When Ba2CaMgCd2P2As2 (Cm) is calculated with r2SCAN+rVV10 (remark: doubtful: it includes the strain energy of another functional's geometry), the ΔE_f is -1.01 eV/atom.

We ran PBEsol on Zr2O (Pnnm) and found that its V/N is 15.4 Å³/atom.